Calculated properties

crystal & system & method & remark & log10 of the rate constant of crossing the barrier in s⁻¹ (from the adsorbed state, 300 °C) & log10 of the rate constant of crossing the barrier in s⁻¹ (from the adsorbed state, 400 °C) \\
\hline
Si(100)-(2×1):H (one H per dimer atom) & reaction Si-H* + ZrCl4 → Si-Cl* + ZrHCl3 (ligand's swap with surface hydrogen), 1.18 nm² supercell & transition-state theory on HSE06-D3(BJ)//r2SCAN+rVV10 & not checked against measurements; the products lie above the transition state & 2.6 & 4.0 \\